DFT results

DFT (LDA) gives TaPtGa [F-43m] an average volume per atom of 17.5 Å3/atom.
DFT (PBEsol) predicts that chalcopyrite MgSiP2 has a Voigt–Reuss–Hill shear modulus of 31.98 GPa, a Young's modulus (Voigt–Reuss–Hill average) of 84.11 GPa, an elastic stiffness constant C11 of 123.9 GPa, an elastic stiffness constant C12 of 54.76 GPa and an elastic stiffness constant C13 of 65.47 GPa.
DFT (PBEsol) gives Mg4RbP2As [P4/mmm, tetragonal] an incompressibility of 29 GPa.
r2SCAN+D4 gives InRbO2 [R-3m, rhombohedral] an average volume per atom of 15.4 Å3/atom.